First-principles data

Formula	Case	Theory	Remark	Result
a-InGaO (In:Ga = 1:2)	O atom (bonded to 1 In and 2 Ga; 2.53 Å from the defect) at an O vacancy (charge +2; the missing O was bonded to 1 In and 2 Ga; nearest metals Ga at 2.0 Å, Ga at 2.3 Å, In at 2.5 Å, Ga at 2.9 Å and Ga at 3.1 Å)	HSE06 on r²SCAN geometries	such values missed their lab check; a learned potential made the glass	¹⁷O QCC (C_Q) 4.60 MHz
a shorted capacitor of polar (Pca21) Hf0.5Zr0.5O2 (001) between O-ended RuO2(100) electrodes	8 cation planes thick, ordered alloy, rutile RuO2 strained to fit the film, abrupt single-domain model, polarization counted from cubic fluorite, with 1 O added for each outermost cation at its top interface, at the top electrode	r²SCAN+rVV10	this method missed its lab check; carriers spilled into the film in r2SCAN+rVV10, so barriers and fields reflect a pinned band edge, not the interface; sensitive to spin; includes any change in the interface's bonding	Φ$_n$(P away from electrode) − Φ$_n$(P toward electrode) -1.22 eV; effective screening length λ$_{eff}$ -0.108 Å